DFT results

In2GaAlSe6 (Cm)
functional: MACE-MPA-0 (machine-learned potential)
formation energy: -0.6 eV per atom

MgSnS2 (No. 129)
functional: r²SCAN+rVV10
formation energy: -0.9 eV per atom

PbSiSb2 (No. 160)
functional: PET-OMAD-S (machine-learned potential)
formation energy: 0.3 eV per atom

Cu2GaAlO4 (No. 164)
functional: DFT-PBE
formation energy: -1.7 eV per atom

CaOsO3 (No. 140)
functional: DFT (LDA)
remark: doubtful: it includes the strain energy of another functional's geometry
formation energy: -2.1 eV per atom

Ni3Ag3Sn2 (No. 25)
functional: PET-OMat-S (machine-learned potential)
formation energy: 0.0 eV per atom

GaAlO3 (No. 155)
functional: RPBE
remark: doubtful: it includes the strain energy of another functional's geometry
formation energy: -2.2 eV per atom

AlB2-type TaB2 (P6/mmm)
functional: DFT-PBE
formation energy: -0.7 eV per atom
measured: formation enthalpy -209.3 kJ/mol (298 K)

SnPbSi2Ge4 (Pm)
functional: DFT-PBE
formation energy: 0.1 eV per atom

Mg2MoB6 (No. 191)
functional: DFT-PBE
formation energy: -0.2 eV per atom

Ag2CuSn (No. 156)
functional: PET-MAD-S 1.6 (machine-learned potential)
formation energy: 0.2 eV per atom

WZr4C5 (No. 166)
functional: DFT-PBE
formation energy: -0.7 eV per atom